Computed values

crystal, symmetry, system, method, result
tetrataenite (NiFe), -, +1% biaxial strain in the (110) plane, vdW-DF2, lowest optical phonon at the zone centre (negative if imaginary) 165.0 cm⁻¹
kesterite Ag2ZnSiS4, -, +0.8% uniaxial strain along [110], HISS, lowest optical phonon at the zone centre (negative if imaginary) 41.14 cm⁻¹
RbLiSO4, F-43m, -, DFT (PBEsol), lowest optical phonon at the zone centre (negative if imaginary) -91.00 cm⁻¹; mean electronic relative permittivity 2.208; long-wavelength refractive index (mean over directions) 1.486; birefringence (extraordinary less ordinary index) 0.000
ordered Mg0.5Zn0.5Ga3, P4/mmm, -, hybrid DFT (HSE06), lowest optical phonon at the zone centre (negative if imaginary) 36.95 cm⁻¹